quartz (SiO2) [P3_221, no. 154], interstitial Li atom, charge 0, spin 1/2, about C1 symmetry, nucleus: O with 2 Si at 1.60 to 1.65 Å, 1.65 Å from the atom with the most spin / HSE06 (remark: this charge is never the stable one; its structure isn't quite that of the measured centre) / a_iso(¹⁷O): -70.7 MHz / ¹⁷O axial hyperfine parameter b with A∥ = a + 2b: -3.30 MHz / eQV_zz/h at the ¹⁷O nucleus: -5.86 MHz / ηQ: 0.12 / net unpaired spin inside the atomic Voronoi polyhedron: 0.033 electrons / spin-up minus spin-down s occupation in the atom's PAW sphere: 0.007 electrons
excess Cu atom dissolved in porous OSG (SiCOH) at two methyl groups per three Si, q = 0, cell-to-cell mean / DD-PBE0 on r²SCAN geometries (remark: not checked against measurements; the glass is a bond-switching model) / Em (10 Å, from lowest-energy site): 0.05 eV
the gas-phase dissociation ZnMe(OiPr) → Zn(OiPr) + CH3 / r²SCAN-D4//ωB97X-D3(BJ) (remark: not checked against measurements) / bond dissociation energy at 0 K: 2.99 eV
bare Si(100) in the p(2×2) buckled-dimer reconstruction, C atom (in C2H6N; bonded to 3 H and N; 1.7 Å above the adsorbate-free surface's top heavy atom) of reacted Sn(NMe2)4 (split into C6H18N3Sn (on Si) and C2H6N (on Si)), surface coverage 0.85 nm⁻² / r²SCAN ΔSCF on r²SCAN+rVV10 geometries (remark: its lab check passed, but had no case like this; other products may be lower) / C 1s core-level binding energy (CLBE, from the surface's pre-adsorption vacuum level, aligned to one measured peak): 290.58 eV
amorphous In-Ga-Zn oxide (In:Ga:Zn = 2:3:1), O atom (bonded to 1 In, 1 Ga and 2 Zn; 3.34 Å from the defect) at an O vacancy (charge 0; the missing O was bonded to 1 In and 3 Ga; nearest metals In at 1.8 Å, Ga at 2.0 Å, Ga at 2.3 Å, Ga at 2.3 Å and Zn at 3.5 Å) / HSE06 on r²SCAN geometries (remark: such values missed their lab check; a learned potential made the glass; the sign means little, as η is near 1) / oxygen-17 quadrupolar coupling C_Q: 3.74 MHz
H loss from cyclo[C(CH2CH2)CHCHCHCH]* to the surface, giving cyclo[C(CHCH2)CHCHCHCH]* + H*, on Mo(110) / harmonic transition-state theory on r²SCAN+rVV10//rev-vdW-DF2 (remark: the same calculation in rev-vdW-DF2 missed its lab check on barriers) / log10 kf(200 °C) in s⁻¹: 13.0 / log10 kf(300 °C) in s⁻¹: 13.1 / log10 kf(400 °C) in s⁻¹: 13.1 / lg(k_rev/s⁻¹) at 300 °C, site-normalised, unit coverages: 3.4
wurtzite AlN with Mg on 4.17% of the cation sites and Sn on 4.17% of the cation sites, stress-free, one quasi-random Al44Mg2Sn2N48 cell / LDA (remark: not checked against measurements) / a lattice parameter: 3.113 angstrom / c-axis length: 4.983 angstrom
clean Ru(0001) surface, tricarbonyl(1,3-cyclohexadiene)ruthenium adsorbed on a full inhibitor layer of acetic acid (bound by AcOH → C2H3O2* + ½ H2; 7.6 per nm²), in-plane cell area 1.57 nm² / rev-vdW-DF2//r²SCAN+rVV10 (remark: not checked against measurements) / E_ads of the molecule (negative = bound): -0.39 eV
wurtzite-type ZnO with magnesium substituted on 16.7% of the cation sites, (0001) film, -2% biaxial strain, one Zn40Mg8O48 SQS / PBEsol (remark: not checked against measurements) / kt2 (electromechanical coupling): 5.2 %
a-Si4O5N2, reaction Si-O + H2O → Si-OH + H-O of one molecule with one Si-O bond, scissile bond of 1.64 Å chosen to give a low-energy transition structure, attacked Si center bearing 3 O and 1 N, departing O 2-fold coordinated by Si with a bond angle of 94° / transition-state theory on r²SCAN+rVV10 (remark: not checked against measurements; a learned potential made the glass; no tunnelling or back reaction) / log10 of the pre-exponential factor in s⁻¹ at 900 °C, including the zero-point contribution: 11.8
organosilicate glass (SiCOH) with CH2 as a quarter of its bridges (modelled as Si32C16O48H32), one HCl molecule, at one cell's bottleneck, in a ring of 9 Si, 3 C and 6 O atoms, centred 0.81 Å from the nearest atom of the undisturbed glass, closest contact H to O 1.61 Å / transition-state theory on r²SCAN+rVV10 (remark: not checked against measurements; the glass is a bond-switching model; may hold only below about 10^4 Pa; the top is approximate, as no saddle converged; uncertain by an order of magnitude or more; a real film may be far more permeable) / decimal logarithm of the permeability P (mol m⁻¹ s⁻¹ Pa⁻¹) of that simulation cell in the dilute-gas limit at 25 °C: -34.3
amorphous InGaZnO4, O atom (bonded to 2 In and 2 Zn; 3.32 Å from the defect) at interstitial H (charge -1; as a hydroxyl; nearest metals Ga at 2.5 Å, Ga at 2.5 Å, Ga at 2.8 Å, Ga at 2.9 Å and In at 3.0 Å) / r2SCAN (remark: not checked against measurements; a learned potential made the glass; metals trap two of the electrons, and in HSE06 such forms are almost never as stable as charge +1; includes a lasting rearrangement of the glass; without the cell's charged background, about 0.2 eV higher per unit of positive charge; with the core hole its sign may differ) / O 1s binding energy shift in the initial-state approximation, relative to the O mean in the pristine film: -0.03 eV / O 1s binding energy shift in the initial-state approximation, relative to the same atom without the defect: -0.33 eV
the aqueous cleavage of the In-As bond of In(OH)2(H2O)-AsH2 (a cluster model of InAs) by acid hydrolysis with H3O⁺, 3 further explicit waters, etchant at 1 mol/L, hydrolysis / PBE0-D3(BJ)/SMD//B3LYP-D4 (remark: this method missed its lab check; the metal has fewer neighbors than in many solids, so may react far more easily than its film; the metal may hold too few waters; ωB97M-V's barriers on metals are below measured ones) / Gibbs free energy barrier at 25 °C (largest rise from the reactants or any preceding minimum): 86.7 kJ mol⁻¹ / decadic logarithm of the Eyring–Polanyi rate per bond in s⁻¹ at 25 °C with etchant at 1 mol dm⁻³: -2.4
bare Si0.5Ge0.5(100), with buckled dimers (p(2×2)), surface Si atom (bonded to Si and 2 Ge; 0.9 Å below the surface's top heavy atom; one of 2 alike) / r²SCAN ΔSCF on r²SCAN+rVV10 geometries (remark: one random arrangement of the alloy) / Si 2p3/2 CLS in the initial-state approximation, relative to the substrate peak: 0.43 eV
Cu4 cluster adsorbed on clean RuO2(110), no reaction with the surface / r²SCAN+rVV10 (remark: this method missed its lab check; the slab's magnetism may be an artefact) / energy of the heaped or upright form less the flat-lying form: 0.83 eV
polar orthorhombic Hf0.5Zr0.5O2 (space group Pca2_1) with 12.5% of the cations replaced by Sc and 12.5% by Nb, no applied stress, one quasirandom Hf12Zr12Sc4Nb4O64 supercell, single-domain homogeneous reversal, Pbcm-mediated, O crossing from one side of the cation planes to the other / r2SCAN (remark: not checked against measurements) / energy barrier to polarisation reversal, ΔEb: 143.8 meV per formula unit / energy of the switched state relative to the initial state, with the dopant sites unchanged: 1.5 meV per formula unit / spontaneous polarization Ps (half the switched charge along c): 68.9 μC/cm²
reaction Ni(Cp)* → Ni* + (Cp)* on Si-terminated NiSi2(111) / r²SCAN+rVV10//rev-vdW-DF2 (remark: the same calculation in rev-vdW-DF2 missed its lab check) / activation energy from the adsorbed reactant: 0.62 eV
amorphous In-Ga-Zn oxide (In:Ga:Zn = 1:4:1), Ga atom (bonded to 5 O at 1.91 to 2.12 Å), defect-free, quenched sample 2 / LAK on r²SCAN geometries (remark: such values missed their lab check; a learned potential made the glass) / ⁷¹Ga quadrupole coupling constant (C_Q): 8.0 MHz
a-In–Ga–Zn–O with cation ratio In:Ga:Zn = 2:1:1, In atom (bonded to 6 O at 2.05 to 2.45 Å), no defects, quench #3 / r²SCAN with semicore states (remark: such values missed their lab check, which had only other elements; a learned potential made the glass) / ¹¹⁵In NQCC (C_Q): 343 MHz
solution-phase equilibrium [Zr(OH)5(H2O)]⁻ ⇄ [Zr(OH)6]²⁻ + H⁺ (solvent: water) / ωB97M-V/C-PCM//B3LYP-D4 with no outer waters and a literature proton hydration energy (remark: the same calculation in ωB97M-V/SMD missed its lab check) / acid dissociation exponent at 25 °C: 15.7
monoclinic BiSbTe3 [P2/m, no. 10], Zr incorporated on the Bi sublattice, alloy with ordered site occupancies / r²SCAN+rVV10 with HSE06 band edges + a hydrogenic model with r²SCAN's band mass (remark: an unsure finite-size correction; spin-orbit coupling matters here, and is left out; less sure for a partly filled d or f shell; this method missed its lab check) / (+/0) CTL above the VBM: 0.60 eV / (+/0) CTL below the CBM: 0.00 eV
the reaction CCCHCHCHCHCHO* + O* → CCCHCHCHCHCO* + OH* on Cu(111) / rev-vdW-DF2 (remark: this method missed its lab check) / ΔE‡ from the separately adsorbed reactants: 1.24 eV
cubic InP [F-43m, no. 216], Be on In's site at the intrinsic stacking fault on (111), charge state -1 / PBEsol on rescaled r²SCAN geometries (VASP) (remark: not checked against measurements; uncertain by about 0.005 eV from the potential step across the fault) / dopant segregation energy at the site closest to the fault plane, taken from the side of the polar fault with the lower dopant energy, negative values meaning segregation is favored: 0.053 eV / dopant segregation energy at the most favorable site near the fault, taken from the side of the polar fault with the lower dopant energy, negative values meaning segregation is favored: 0.030 eV
isolated slab with 6 metal-atom layers built from bulk P42/nmc HfO2 in the (101) orientation, indices based on a 3.6 × 3.6 × 5.2 Å unit cell, no adsorbates, 2 In_Hf + 1 V_O per 45 Å² cell, dopants at the slab center / r²SCAN+rVV10 (remark: not checked against measurements; the doped film is only metastable) / mean CN_eff(In): 6.25 / average In–ligand distance in the first coordination shell: 2.201 angstrom / avg. In partial charge (Bader): 1.99 e / shortest In–In distance: 3.57 angstrom / d_min(In–V_O): 2.18 angstrom / mean change in the vectors of bonds distant from the dopant sites: 0.13 angstrom
H3PO4-mediated Si–Ge bond scission in the SiGe model cluster Si(GeH3)(OH)2-GeH3 in water, with 3 extra explicit water molecules and 1 M etchant, via an associative route / r²SCAN-D4/SMD//B3LYP-D4 (remark: this method missed its lab check) / ΔG of the reactant complex vs. separated reactants (25 °C): 9.0 kJ mol⁻¹ / ΔG‡(TS1) vs. separated reactants (Si–O formation, 25 °C): 61.0 kJ mol⁻¹ / ΔG(INT1, adduct) at 25 °C relative to separated reactants: 52.8 kJ mol⁻¹ / ΔG_TS2 relative to the free reactants (Si-Ge breaking, T = 25 °C): 71.7 kJ mol⁻¹ / Gibbs free energy of the second intermediate (bond cleaved, new group on the central atom) relative to the separated reactants at 25 °C: 49.5 kJ mol⁻¹ / free energy of the product complex with respect to the isolated reactants at 25 °C: -79.3 kJ mol⁻¹
Cu2O(100) model of the Cu native oxide, with 5.6 bridging OH sites per nm², reaction Ru(tmm)(CO)3 → Ru(tmm)(CO)2* + CO (Ru(tmm)(CO)3 = tricarbonyl(trimethylenemethane)ruthenium) at a full inhibitor layer of ethanol (bound by EtOH + OH* → C2H5O* + H2O; 5.6 per nm²), less one molecule per cell,, in-plane cell area 1.43 nm² / r²SCAN+rVV10 / d(Ru–O) of the reacting pair at the TS: 3.11 angstrom / d(Ru–C) of the reacting pair at the TS: 2.68 angstrom
oxidative addition of HCl to Ir(acac)(CO)2 to form IrH(acac)Cl(CO)2 in the gas phase, acac: acetylacetonate / transition-state theory with Eckart tunneling on ωB97M-V//ωB97X-D3(BJ) (remark: this method missed its lab check on rates; may be far slower at low pressure) / log10 of the high-pressure-limit rate constant (cm³ molecule⁻¹ s⁻¹) at 100 °C: -24.4 / log10 of the high-pressure-limit rate constant (cm³ molecule⁻¹ s⁻¹) at 200 °C: -22.0 / log10 of the high-pressure-limit rate constant (cm³ molecule⁻¹ s⁻¹) at 300 °C: -20.4 / log10 of the high-pressure-limit rate constant (cm³ molecule⁻¹ s⁻¹) at 400 °C: -19.3
O_i in a-In-Zn-O (In:Zn = 5:1), at a site where it rests at charge 0 as a peroxide ion, with O bonded to In at 2.31 Å, In at 2.36 Å, In at 2.42 Å, and O bonded to Zn at 2.06 Å, In at 2.20 Å, In at 2.39 Å / r2SCAN (remark: a learned potential made the glass; not checked against measurements, and a related check on crystals missed; the RPA puts such levels lower in energy; one site in one model) / (0/2−) CTL below the CBM: 0.20 eV
a-Al2O3, one Kr atom, at the minimum-energy site of one simulation cell, centre 2.48 Å from the closest atom of the guest-free glass, closest contact Kr···O = 2.71 Å / r²SCAN on r²SCAN+rVV10 geometries (remark: not checked against measurements; a learned potential made the glass) / binding energy of the dissolved species in the host (free gas as zero, negative if bound): 1.58 eV
hydrolytic cleavage of the Si–O bond in aqueous Si(OCH2CH3)3-OCH2CH3, associative pathway in pure water, 3 extra explicit H2O / r²SCAN-D4/SMD//B3LYP-D4 (remark: this method missed its lab check; in ωB97M-V/SMD it lies below a neighboring minimum, so is no barrier from that side) / Gibbs free energy of TS2 (2 H transfers) relative to the separated reactants at 25 °C: 78.6 kJ mol⁻¹ / Gibbs free energy at 25 °C of the 3rd activated complex (Si-O bond scission plus 2 hydrogen transfers) minus that of the isolated reactants: 78.4 kJ mol⁻¹
a-In–Ga–Zn–O with cation ratio In:Ga:Zn = 1:1:4, O atom (bonded to 1 In and 3 Zn; 3.48 Å from the defect) at an O vacancy (charge 0; the missing O was bonded to 4 Zn; nearest metals Zn at 1.5 Å, Zn at 1.8 Å, Zn at 1.9 Å, Zn at 3.2 Å and Zn at 3.3 Å) / LAK on r²SCAN geometries (remark: such values missed their lab check; a learned potential made the glass) / oxygen-17 quadrupolar coupling C_Q: 2.90 MHz
gaseous Mo(iPr)F5, name: pentafluoro(isopropyl)molybdenum / ωB97X-D3(BJ) / energy of zero-point vibrations: 2.910 eV